Calculations on the etch reaction SnF4(s) + 3 HCOOH(g) → SnF(HCOO)3(g) + 3 HF(g) of SnF4 bulk phase [I4/mmm] with ωB97M-V//r²SCAN+rVV10 (remark: only r2SCAN+rVV10 has a lab check's verdict) yield an overall reaction energy per removed atom of 1.47 eV.

Calculations on the etch reaction ZrF4(s) + 2 CH3COOH(g) → ZrF2(CH3COO)2(g) + 2 HF(g) of bulk ZrF4 [C2/c] with HSE06-D3(BJ)//r²SCAN+rVV10 (remark: only r2SCAN+rVV10 has a lab check's verdict) yield an overall reaction energy per removed atom of 2.50 eV.

Calculations on the etch reaction MnCl2(s) + N2H4(g) → MnCl2(N2H4)(g) of MnCl2 bulk phase [R-3m] with HSE06-D3(BJ)//r²SCAN+rVV10 (remark: only r2SCAN+rVV10 has a lab check's verdict) yield an overall reaction energy per removed atom of 1.28 eV.

With RPBE//r²SCAN+rVV10, we obtain for the reaction Hf* + 4 Cl* + 2 CNCH3(g) → Hf vacancy + HfCl4(CNCH3)2(g) at a top Hf atom (originally bonded to 4 O and 3 Cl) on chlorinated m-HfO2(-111), Cl areal density 9.2 × 10¹⁴ cm⁻² (lateral cell area of 1.31 nm²) (remark: not checked against measurements; includes the strain of a crowded layer; may include a rearrangement of the surface) an overall reaction energy per removed atom of -3.34 eV.

Calculations on the reaction Zr* + 4 F* + 2 SiH4(g) → Zr vacancy + ZrH2F2(g) + 2 SiH3F(g) at a top Zr atom (originally bonded to 6 F; already out on the surface, 6.4 Å from its lattice site) on fluorinated monoclinic ZrO2(-111), with 18.0 F per nm² (in a rebuilt form of the surface, 1.33 nm² cell) with r²SCAN+rVV10 (remark: this method missed its lab check on which materials etch; the surface has many rebuilt forms, and lower ones may exist; the surface is metastable, as it has a lower form) yield an overall reaction energy per removed atom of 4.85 eV.

With HSE06-D3(BJ)//r²SCAN+rVV10, we obtain for the reaction Sc* + 3 F* + PMe3(g) → Sc vacancy + ScF3(PMe3)(g) at a top Sc atom (originally bonded to 6 F) on six-coordinated surface site of ScF3(100) (lateral cell area of 1.62 nm²) (remark: not checked against measurements; includes a rearrangement of the surface; the vacancy's form may be peculiar to r2SCAN+rVV10) an overall reaction energy per removed atom of 3.68 eV.

Calculations on the reaction Y* + 3 F* + 2 SiH4(g) → Y vacancy + YH2F(g) + 2 SiH3F(g) at a top Y atom (originally bonded to 3 O and 3 F) on F-terminated bixbyite Y2O3(111) (3.1 F nm⁻²) (lateral cell area of 1.94 nm²) with ωB97M-V//r²SCAN+rVV10 (remark: r2SCAN+rVV10 missed its lab check on which materials etch) yield an overall reaction energy per removed atom of 11.47 eV.

With r²SCAN+rVV10, we obtain for the etch reaction PdCl2(s) + HI(g) → PdClI(g) + HCl(g) of bulk PdCl2 [Pnnm] (remark: another spin state is close in energy) an overall reaction energy per removed atom of 2.36 eV.

Calculations on the reaction Cu* + Cl* + Htfac(g) → Cu vacancy + Cu(tfac)(g) + HCl(g) (tfac = trifluoroacetylacetonate) at a top Cu atom (originally bonded to 3 Cl) on (110) facet of CuCl (lateral cell area of 1.60 nm²) with HSE06-D3(BJ)//r²SCAN+rVV10 (remark: r2SCAN+rVV10 missed its lab check on which materials etch; the whole slab distorted, so it may not be the real surface) yield an overall reaction energy per removed atom of 3.17 eV.

With rev-vdW-DF2//r²SCAN+rVV10, we obtain for the reaction Al* + 3 F* + 2 Hacnac(g) → AlF(acnac)2(g) + 2 HF(g) (acnac = 4-iminopent-2-en-2-olate) at the added Al atom (originally bonded to 5 F) on AlF3/α-AlF3(01-12) with one AlF3 unit added (lateral cell area of 1.92 nm²) (remark: r2SCAN+rVV10 missed its lab check on which materials etch) an overall reaction energy per removed atom of 2.16 eV.

With rev-vdW-DF2//r²SCAN+rVV10, we obtain for the reaction Ga* + 3 F* + 3 CH3OH(g) → Ga vacancy + Ga(OCH3)3(g) + 3 HF(g) at a top Ga atom (originally bonded to 6 F) on six-coordinated surface site of GaF3(01-12) (lateral cell area of 2.01 nm²) (remark: r2SCAN+rVV10 missed its lab check on which materials etch) an overall reaction energy per removed atom of 4.36 eV.

With r²SCAN+rVV10, we obtain for the etch reaction SrF2(s) + 2 PEt3(g) → SrF2(PEt3)2(g) of SrF2 bulk phase [Fm-3m] an overall reaction energy per removed atom of 3.04 eV.